First-principles data

reaction intermediate for cleavage of the Cd–Te bond in Cd(OH)(H2O)2-TeH (CdTe cluster model) by HCl in aqueous solution, 3 further explicit waters, etchant at 1 mol/L, its parts already together, a path on which the metal first binds the new group; at this point: with the bond whole and a new group other than water on the metal by B3LYP-D4/C-PCM → r(Cd–Te_leaving) 2.743 Å, d(Cd–Cl) of the new bond 2.501 Å, ∠(new bond, bond to LG) 136 °